DFT results

compound, symmetry, case, method, remark, result
CaTiN2, Pmmn, "Si_N defect (6-fold site), substitution level 1/16", r2SCAN, -, energy of substitution 4.9 eV
RuCu5, C2/m, "(100) surface plane, film thickness 15.4 Å", rMS-RPBEl, doubtful: it includes the strain energy of another functional's geometry, surface formation energy 1.7 J/m^2
Pd2AgSn, P4/mmm, "Cd substituting for Pd (next to 8 Pd and 4 Sn), 1 in 16", PBEsol, -, density of electronic states g(E) within roughly 0.4 eV on either side of the Fermi level 0.478 states/eV per atom
full-Heusler CrCo2Ge, -, "(110) surface plane, film thickness 4.0 Å", BEEF-vdW, -, net magnetic moment μ 0.6 μB/atom
In4GaB2As7, Imm2, "Ge_In defect (site 2 of 2), substitution level 1/8", HSE06, -, calculated electronic gap between occupied and empty levels 0.000 eV
Hf2RuAu6, C2/m, "(001) surface plane, film thickness 12.4 Å", r2SCAN, -, surface formation energy 1.5 J/m^2
NbPtPd4, Cmmm, "(100) surface, 5.9 Å film", r2SCAN, -, WF 4.6 eV
Ba2LaAu, P4mm, "Ga substituting for Au, 1 in 8", r2SCAN, -, energy of substitution 0.6 eV
Ti2Ru3Ga, P4/mmm, "(101) surface plane, film thickness 11.5 Å", r2SCAN, -, surface formation energy 2.9 J/m^2
Ta3Pd7Au2, I4/mmm, "Au_Pd× defect (next to 2 Au, 6 Pd and 4 Ta), cell size N_atoms = 24", HSE06, -, density of electronic states g(E) within roughly 0.4 eV on either side of the Fermi level 0.405 states/eV per atom
Sr2SnO4, P4_2/ncm, "vanadium-on-Sn substitution, substitution level 1/4", PBEsol, -, net μ_spin per cell 1 Bohr magnetons; maximum site-projected spin moment 0.800 Bohr magnetons
Hg3Zn5S4Te4, Pm, "Cl_Te defect (site 4 of 4), substitution level 1/8", PBEsol, -, energy of substitution 0.0 eV
CsSiTe3, Cc, "V_Cs× defect (17-fold site), cell size N_atoms = 40", LDA, -, calculated widest gap in the density of states around EF 1.237 eV; calculated electronic gap between occupied and empty levels 0.000 eV
NbRh, P4/mmm, -, N12, -, density of electronic states g(E) within roughly 0.4 eV on either side of the Fermi level 0.909 states/eV per atom
TiPd2Au4, C2/m, "(100) surface, 9.0 Å film", BLYP, -, density of electronic states g(E) within roughly 0.2 eV on either side of the Fermi level 0.621 states/eV per atom
BeZnTe2, P3m1, "(11-20) surface, 10.3 Å film", HSE12s, -, calculated E_gap 2.7 eV